Calculated properties

[r2SCAN+rVV10] Ta3Al2C(100) (P4132) on a KI(100) (Fm-3m) substrate: shortest distance across the interface = 2.88 angstrom, interfacial dipole shift = 1.64 eV
[r2SCAN+rVV10] Ti3Al(0001) (P63/mmc) on a BAs(111)A (F-43m) substrate, lattice match 3: shortest distance across the interface = 2.15 angstrom, interfacial dipole shift = 0.440 eV
[r2SCAN+rVV10] Fm-3m NiSi2(110) on I-43d Bi4Ge3O12(110): shortest distance across the interface = 1.67 angstrom, interfacial dipole shift = -0.0325 eV
[r2SCAN+rVV10] Co2MnSi(110) (Fm-3m) on a SnO2(100) (P42/mnm) substrate: shortest distance across the interface = 1.71 angstrom, interfacial dipole shift = -1.28 eV
[r2SCAN+rVV10] Hf5Si3(10-10) (P63/mcm) on a ZnSnF6(01-12) (R-3) substrate: shortest distance across the interface = 2.07 angstrom, interfacial dipole shift = -2.45 eV
[r2SCAN+rVV10] Ti(0001) (P63/mmc) on a BaF2(111) (Fm-3m) substrate: shortest distance across the interface = 2.13 angstrom, interfacial dipole shift = 3.18 eV
[r2SCAN+rVV10] Au(111) (Fm-3m) on a CaSb2O6(11-20) (P-31m) substrate: shortest distance across the interface = 2.15 angstrom, interfacial dipole shift = -1.12 eV
[r2SCAN+rVV10] HfSi(001) (Pnma) on a C(110) (Fd-3m) substrate, lattice match 2: shortest distance across the interface = 1.90 angstrom